First-principles data

* Laves phase Bi2K: LDA bulk modulus 36 GPa
* tetragonal Cu3Pt2Co3 (#99): PET-OMat-S (machine-learned potential) bulk modulus 172 GPa